P-62m Pt2Ge(10-10) on Im-3m W(110) | r2SCAN+rVV10 | separation work 4.76 J m-2 | closest atomic contact across the interface 2.56 angstrom | contact potential difference Φ(film) − Φ(substrate) 0.182 eV
Ba2ZnN2 (001) (I4/mmm) on top of MoSe2 (0001) (P63/mmc), lattice match 2 | r2SCAN+rVV10 | separation work 0.650 J m-2 | closest atomic contact across the interface 3.43 angstrom | interface dipole barrier -2.73 eV
CuGaSe2 (110) (I-42d) on top of YF3 (010) (Pnma) | r2SCAN+rVV10 | separation work 0.209 J m-2 | closest atomic contact across the interface 1.91 angstrom | interface dipole barrier 0.480 eV
LuS (100) (Fm-3m) on top of WN (10-10) (P-6m2) | r2SCAN+rVV10 | separation work 2.59 J m-2 | closest atomic contact across the interface 2.14 angstrom | contact potential difference Φ(film) − Φ(substrate) -2.73 eV
Au (110) (Fm-3m) on top of ZnGa2O4 (110) (Fd-3m), lattice match 3 | r2SCAN+rVV10 (remark: this method failed a lab check: work of separation) | separation work 0.999 J m-2
Re (0001) (P63/mmc) on top of KNdTe2 (0001) (R-3m) | r2SCAN+rVV10 (remark: this method failed a lab check: work of separation) | separation work 0.401 J m-2
Dy2O3 (110) (Ia-3) on top of GeTe (100) (Fm-3m) | r2SCAN+rVV10 | separation work 0.805 J m-2 | closest atomic contact across the interface 1.88 angstrom | interface dipole barrier -1.78 eV
CaMg2N2 (0001) (P-3m1) on top of TiO2 (100) (P42/mnm) | r2SCAN+rVV10 | separation work 1.00 J m-2 | closest atomic contact across the interface 2.03 angstrom | interface dipole barrier -1.93 eV
YSb (100) (Fm-3m) on top of CoGa3 (001) (P42/mnm) | r2SCAN+rVV10 | separation work 1.82 J m-2 | closest atomic contact across the interface 2.58 angstrom | contact potential difference Φ(film) − Φ(substrate) -0.605 eV
YMg (100) (Pm-3m) on top of Cu2CdGeTe4 (001) (I-42m) | r2SCAN+rVV10 (remark: this method failed a lab check: work of separation) | separation work 2.89 J m-2
Mg2Sn (111) (Fm-3m) on top of GaAs (111)A (F-43m), lattice match 3 | r2SCAN+rVV10 | separation work 1.00 J m-2 | closest atomic contact across the interface 2.72 angstrom | interface dipole barrier -1.00 eV
RuAl (100) (Pm-3m) on top of TiGe2 (001) (Fddd), lattice match 4 | r2SCAN+rVV10 | separation work 5.10 J m-2 | closest atomic contact across the interface 2.27 angstrom | contact potential difference Φ(film) − Φ(substrate) 0.355 eV
Cu2ZnSiS4 (010) (Pmn21) on top of ZrO2 (101) (P42/nmc), lattice match 2 | r2SCAN+rVV10 | separation work 0.772 J m-2 | closest atomic contact across the interface 2.00 angstrom | interface dipole barrier 0.273 eV
Mg (0001) on a fluorite-structured BaF2 (111) substrate | r2SCAN+rVV10 (remark: this method failed a lab check: a work of adhesion's change between two substrates) | ideal work of separation (W_sep) 0.390 J m-2 | work of adhesion (capped at twice the metal surface energy) 0.387 J m-2 | wetting angle θ 115 degrees
Pa-3 CuS2(110) on Pm-3m NiAl(110) | r2SCAN+rVV10 | separation work 1.97 J m-2 | closest atomic contact across the interface 2.22 angstrom | contact potential difference Φ(film) − Φ(substrate) 0.566 eV
KNO3 (11-20) (R3m) on top of CdTe (110) (F-43m) | r2SCAN+rVV10 | separation work 0.234 J m-2 | closest atomic contact across the interface 2.44 angstrom | interface dipole barrier -1.15 eV
Ga2AsP (112) (P-4m2) [zincblende (110)] on top of LaAlO3 (10-14) (R-3c) | r2SCAN+rVV10 | separation work 1.50 J m-2 | closest atomic contact across the interface 1.95 angstrom | interface dipole barrier 1.63 eV
YCo5 (11-21) (P6/mmm) on top of RbCaF3 (100) (Pm-3m) | r2SCAN+rVV10 (remark: this method failed a lab check: work of separation) | separation work 1.03 J m-2
R-3m RbSmO2(0001) on P-3m1 SnS2(0001) | r2SCAN+rVV10 | separation work 0.418 J m-2 | closest atomic contact across the interface 3.55 angstrom | interface dipole barrier -3.55 eV
TiN (100) (Fm-3m) on top of CoPt (001) (P4/mmm) | r2SCAN+rVV10 | separation work 2.90 J m-2 | closest atomic contact across the interface 1.91 angstrom | contact potential difference Φ(film) − Φ(substrate) -1.70 eV
P4/nmm SnO(001) on Cmce BaSiN2(010) | r2SCAN+rVV10 | separation work 0.347 J m-2 | closest atomic contact across the interface 3.77 angstrom | interface dipole barrier 2.12 eV
RuO2 (100) (P42/mnm) on top of Zr2N2S (0001) (P63/mmc) | r2SCAN+rVV10 (remark: this method failed a lab check: work of separation) | separation work 1.85 J m-2
CoB (001) (Pnma) on top of TiC (100) (Fm-3m) | r2SCAN+rVV10 | separation work 3.57 J m-2 | closest atomic contact across the interface 1.77 angstrom | contact potential difference Φ(film) − Φ(substrate) 0.368 eV
TiSi2 (111) (Fddd) on top of V5Si3 (100) (I4/mcm) | r2SCAN+rVV10 | separation work 4.16 J m-2 | closest atomic contact across the interface 2.35 angstrom | contact potential difference Φ(film) − Φ(substrate) 0.809 eV
P-3m1 TiTe2(0001) on Pnma NiSi(011) | r2SCAN+rVV10 | separation work 0.830 J m-2 | closest atomic contact across the interface 2.58 angstrom | contact potential difference Φ(film) − Φ(substrate) 0.240 eV
Ga (010) on an Al2O3 (0001) (corundum type) substrate | r2SCAN+rVV10 (remark: this method failed a lab check: a work of adhesion's change between two substrates) | ideal work of separation (W_sep) 1.09 J m-2 | work of adhesion (capped at twice the metal surface energy) 1.09 J m-2 | wetting angle θ 100 degrees; vs experimental value: Ga on Al2O3: work of adhesion = 0.345 J/m² (liquid metal, at metal's melting point)
Ti3InN (100) (Pm-3m) on top of SiC (110) (F-43m) | r2SCAN+rVV10 (remark: this method failed a lab check: work of separation) | separation work 3.85 J m-2
SrIn2O4 (100) (Pnma) on top of GaSe (0001) (P63/mmc) | r2SCAN+rVV10 | separation work 0.303 J m-2 | closest atomic contact across the interface 3.14 angstrom | interface dipole barrier -0.0241 eV
P63/mmc Hf3Al3C5(0001) on Fm-3m TiN(100) | r2SCAN+rVV10 | separation work 2.10 J m-2 | closest atomic contact across the interface 1.94 angstrom | contact potential difference Φ(film) − Φ(substrate) -0.0682 eV
CoO (100) (Fm-3m) on top of Ga2O3 (100) (C2/m) | r2SCAN+rVV10 | separation work 2.06 J m-2 | closest atomic contact across the interface 2.00 angstrom | interface dipole barrier -0.572 eV
RbTmS2 (0001) (R-3m) on top of Ta3N5 (001) (Cmcm) | r2SCAN+rVV10 | separation work 0.255 J m-2 | closest atomic contact across the interface 3.29 angstrom | interface dipole barrier -1.65 eV
Fm-3m HoS(100) on Pm-3m Fe4N(100) | r2SCAN+rVV10 | separation work 1.94 J m-2 | closest atomic contact across the interface 2.25 angstrom | contact potential difference Φ(film) − Φ(substrate) -1.77 eV